{"compound": "HgMn4S2Te3", "space_group": "R3m", "method": "MS0", "remark": "not the ground state", "total magnetic moment per atom [μB/atom]": 2.0}
{"compound": "SmIr2Sn2", "space_group": "I4/mmm", "method": "LDA+U", "total magnetic moment per atom [μB/atom]": 1.2}